{"formula": "H adatom on Ti-precovered, Al-terminated Al3Ti(110) (17.9 Ti/nm²)", "case": "periodic surface cell of 1.4 square nanometres", "xc": "rev-vdW-DF2", "remark": "the surface itself rearranges; the program warned about an electronic state", "adsorption-induced work function change [eV]": -0.01, "highest harmonic wavenumber of the adsorbate [1/cm]": 1058}